Calculated properties

Pb2Sn2S3Se (R-3m, No. 166) was studied in r2SCAN (remark: doubtful: the gap is so narrow that the bands may be crossed or inverted), where its theoretical bandgap energy equals 0.08 eV. Within SevenNet-l3i5 (machine-learned potential), RbPtF6 (R-3m, No. 166) is found to have a bulk modulus K of 14 GPa. Within r2SCAN+SOC, CoNi2In2 (P3m1, No. 156) is found to have a net magnetic moment μ of 0.45 μ_B/atom. Within r2SCAN, NaLi2AgI4 (I-42m) (-3% uniaxial strain along [110]) is found to have an average Poisson strain of 1.119 %.